Simulation summary

r²SCAN+rVV10 predicts that LuHBr2 [Immm, #71] has an E_form of -1.50 eV per atom.